WSi (P213), (100) surface / DFT (r2SCAN) / surface formation energy 2.50 J m-2
(101) In2AsSe surface (P4/mmm) / DFT-PBEsol / surface formation energy 0.56 J m-2
(100) CaBa4LiSi8B4O28 surface (Fmm2) / DFT-PBEsol / surface formation energy 0.87 J m-2
(110) WScB4 surface (Pbam) / DFT (r2SCAN) / surface formation energy 2.80 J m-2